Computed values

Compound; Case; Method; Remark; Result
hydroxylated monoclinic HfO2(001), with 7.6 bridging OH per nm²; one impact of a neutral 25 eV Ar atom, incident along the normal, aimed at a point 0.1 Å from the highest Hf atom, on a line that passes 1.83 Å from O at the top and 1.78 Å from O 0.3 Å below the top, slab at 0 K, depths below the host's highest atom, negative above it; r2SCAN molecular dynamics; one trajectory, not a mean; "slab KE at t = 38.9 fs 9.69 eV; slab KE at t = 47.9 fs 8.98 eV; slab KE at t = 56.9 fs 7.18 eV; slab KE at t = 65.9 fs 5.83 eV; slab KE at t = 74.9 fs 5.06 eV; slab KE at t = 115 fs 4.77 eV"
α-quartz SiO2(0001) with 9.7 geminal silanols per nm², after adding 5.6 HCl per nm²; one impact of a neutral 25 eV Ar atom, incident along the normal, on a line that passes 1.41 Å from Cl 2.6 Å above the top and 1.92 Å from H 2.7 Å above the top, slab at 0 K, depths below the host's highest atom, negative above it; r2SCAN molecular dynamics; "the total energy wasn't well conserved; one trajectory, not a mean"; slab KE at t = 508.1 fs 3.50 eV